Calculated properties

| formula | system | functional | remark | segregation energy at the most stable site, relative to the most stable site in bulk Mo (negative = bound) [eV] |
|---|---|---|---|---|
| F solute at the bcc Mo Σ3 (110) twist boundary | 1.19 at/nm² of solute | PBEsol | the same calculation in r2SCAN missed its lab check | -0.68 |